{"compound": "AuAsO4", "space_group": "C2/c", "method": "PET-OMAD-S (machine-learned potential)", "remark": "doubtful: it relaxed to a cell whose proportions differ from the given one's by over 8%", "mean atomic volume [Å³/atom]": 16.0}
{"compound": "Sc3PdGa5", "space_group": "P-62m", "method": "PBEsol", "mean atomic volume [Å³/atom]": 17.0}
{"compound": "CaCuB", "space_group": "P-6m2", "method": "PBEsol", "mean atomic volume [Å³/atom]": 15.6}
{"compound": "TiTaC", "space_group": "R3m", "method": "HSE06", "formation energy per atom [eV/atom]": -0.70}
{"compound": "AgInGa2", "space_group": "Pmm2", "method": "PBEsol", "remark": "doubtful", "electronic density of states near the Fermi level (within about 0.2 eV) [states/eV per atom]": 0.416, "average band velocity magnitude at EF [10⁵ m/s]": 9.038}
{"compound": "ordered KSe0.5S0.5", "space_group": "P6_3mc", "method": "HLE17", "calculated Eg [eV]": 1.97}
{"compound": "BaPt3Ag2", "space_group": "P6/mmm", "method": "WC", "calculated Eg [eV]": 0.00}
{"compound": "ordered Ge0.75Si0.25", "space_group": "R3m", "system": "(0001)-plane biaxial strain: +1%", "method": "GW (G0W0 from HSE06)", "calculated minimum direct band gap [eV]": 1.050}
{"compound": "Nb2Ni3RhAl6", "space_group": "I4mm", "method": "PET-OMat-S (machine-learned potential)", "modulus of rigidity (Hill average) [GPa]": 75.10, "E_VRH [GPa]": 194.4, "highest Γ-point phonon frequency of the simulation cell [cm-1]": 343.9, "energy of mixing ΔE_mix (reference states: NbNi2Al3 and NbRh2Al3, both in space group P4/mmm) [meV per atom]": 12.63, "Hill-averaged Poisson ratio": 0.295, "aggregate compressional wave velocity VP [km s⁻¹]": 6.429}
{"compound": "ordered PbSe0.5Te0.5", "space_group": "Pmm2", "method": "LDA", "mean atomic volume [Å³/atom]": 30.0}
{"compound": "GaAlB3N5", "space_group": "R3m", "system": "pressurized to 10 GPa", "method": "r2SCAN", "unit cell dimension a [Å]": 2.774, "c-axis lattice parameter [Å]": 34.25, "D_calc [g/cm³]": 4.349, "mean nearest-neighbour distance [Å]": 1.609, "min. N–1NN distance [Å]": 1.492, "first-shell N bond distance (max.) [Å]": 1.877}
{"compound": "Mg2CdSn2Te5", "space_group": "R3m", "method": "PBEsol", "conduction-band effective mass [mₑ]": 0.54}
{"compound": "Ti5Ru", "space_group": "Cmmm", "method": "RPA@r2SCAN", "formation energy per atom [eV/atom]": -0.22}
{"compound": "V4CoAg", "space_group": "P4/mmm", "system": "with the lattice vectors of Ti4CoAg", "method": "PBEsol+SOC", "electronic density of states near the Fermi level (within about 0.2 eV) [states/eV per atom]": 1.592, "largest local spin magnetic moment μ_spin [μB]": 1.033, "magnitude of the largest atomic orbital magnetic moment [μB]": 0.038}
{"compound": "Ta3WSi2", "space_group": "Fmm2", "method": "r2SCAN", "mean atomic volume [Å³/atom]": 15.6}
{"compound": "Tl2HSeBr", "space_group": "P2_1/m", "system": "(001)-plane biaxial strain: +1.2%", "method": "r2SCAN", "lowest Γ-point phonon frequency excluding acoustic modes (imaginary reported as negative) [cm-1]": 17.10, "relative permittivity εr (electronic contribution, averaged over directions)": 5.905, "isotropically averaged refractive index n(λ → ∞)": 2.430}